r²SCAN run on Cu at the Σ19 (116) symmetric tilt grain boundary about [1-10] in bcc Mo, on a Mo site at a distance of 0.9 Å from the grain boundary plane, 1 solute atom per 0.61 nm² of boundary (remark: this method missed its lab check) finished: segregation energy relative to a substitutional site in bulk Mo (negative = favorable segregation) = -1.22 eV
r2SCAN-D4//ωB97X-D3(BJ) run on gaseous Hf(SH)2, name: bis(sulfanyl)hafnium (remark: not checked against measurements) finished: vertical ionization energy = 7.49 eV, adiabatic ionisation potential (AIP) = 6.87 eV, VEA = 1.15 eV, EA_ad = 1.22 eV, vertical electron detachment energy of the anion = 1.31 eV
HSE06 run on wurtzite gallium mononitride (P6_3mc), vacancy-F pair (v(Ga)–F(N)), charge +2, spin 3/2, about Cs symmetry, nucleus: Ga with 4 N at 1.93 to 1.95 Å, 1.94 Å from the atom with the most spin, mean of 2 alike (remark: a state with opposed spins is lower; the ground state is unsure) finished: nuclear quadrupole coupling constant (NQCC) of gallium-69 = 12.6 MHz, η_EFG = 0.16, Voronoi atomic spin population ρ = -0.005 electrons, PAW-sphere s spin population of the atom = -0.006 electrons, l = 1 component of the spin population in the atom's PAW sphere = -0.011 electrons, Nd↑ − Nd↓ in the atom's PAW sphere = 0.009 electrons
rev-vdW-DF2 run on bare Ru(0001), ordered monolayer of the amine C4H11N (R-NH2 → RNH2*, R = butyl), 3.97 molecules per nm², 1 per cell (remark: this kind of calculation missed its lab check) finished: z_max(molecules) − z_max(uncoated surface), excluding H atoms = 5.2 angstrom
HSE06+rVV10 on r2SCAN+rVV10 geometries run on single Na atom on freestanding 1T-PtSe2 monolayer with two Se vacancies at nearest sites on opposite faces (remark: not checked against measurements) finished: barrier to cross the sheet from its landing position = 1.65 eV
HSE06 on r2SCAN geometries run on amorphous In-Ga oxide (In:Ga = 3:1), O atom (bonded to 2 In and 1 Ga; 3.04 Å from the defect) at an O vacancy (charge 0; the missing O was bonded to 2 In and 2 Ga; nearest metals Ga at 1.8 Å, In at 1.9 Å, Ga at 2.2 Å, In at 2.7 Å and Ga at 3.3 Å) (remark: such values missed their lab check; a learned potential made the glass; it may ionize in a larger cell) finished: NQCC C_Q for ¹⁷O = 5.02 MHz
r2SCAN-D4//ωB97X-D3(BJ) run on gaseous P(SH)3, name: tris(sulfanyl)phosphine (remark: not checked against measurements) finished: vertical ionization energy = 8.44 eV, adiabatic ionisation potential (AIP) = 8.17 eV, adiabatic electron affinity (anion is a weakly bound complex of fragments) = 1.35 eV, VDE (fragmented anion, loosely held together) = 2.05 eV
r2SCAN with a full core hole run on low-density amorphous InGaZnO4 (5.24 g/cm³), O atom (of a hydroxyl; neighbours Ga at 1.88 Å (which has 4 O), In at 2.15 Å (5 O); H at 0.966 Å; 0.97 Å from the defect) at interstitial H (charge +1; as a hydroxyl; nearest metals Ga at 2.4 Å, In at 2.6 Å, Zn at 3.2 Å, Zn at 3.4 Å and Ga at 3.8 Å) (remark: such values missed their lab check; a learned potential made the glass; the structure isn't a minimum in HSE06) finished: ΔE_onset (O K-edge XAS, relative to the same atom without the defect) = 1.89 eV, O K-edge XANES centroid shift (same atom, with defect minus without) = 1.09 eV